DFT results

| crystal | case | method | Wiberg bond order from Mo to the ligand's carboxyl O | Wiberg bond order from Mo to the ligand's amine N | lowest Wiberg bond order from Mo to hydroxide | highest Wiberg bond order from Mo to hydroxide | Wiberg bond order from Mo to water |
|---|---|---|---|---|---|---|---|
| aqueous [Mo(C2H4NO2)(OH)3(H2O)] | distorted octahedral, triplet, ligand bound by 1 amine N and 1 carboxyl O; ligand, in any protonation state: glycinate | ωB97M-V/SMD//B3LYP-D4 with no outer waters | 0.47 | 0.33 | 0.71 | 0.83 | 0.26 |